First-principles data

1. MgPt3O6 (No. 65), F_O, 4j, frac. coords. 0 0.15 0.5: r²SCAN with HSE06 band edges (remark: further charges may be stable) emission width at 300 K (electron capture at charge +1) 0.29 eV
2. kotoite (magnesium orthoborate), Li_Mg, position 2a, x/a = 0, y/b = 0, z/c = 0: r²SCAN with HSE06 band edges (remark: further charges may be stable) zero phonon line (electron capture at charge 0) 5.27 eV, relaxation energy (electron capture at charge 0) 1.28 eV, mean phonon energy (electron capture at charge 0) 94 meV, lower bound on the Huang Rhys factor (electron capture at charge 0) 13.7, classical barrier to nonradiative capture (electron capture at charge 0) 3.11 eV, emission peak if radiative (electron capture at charge 0) 3.99 eV